PBE run on RuPtRh2Al8 [C2/m] finished: mean distance from the Rh site to its 10 nearest neighbours = 2.614 Å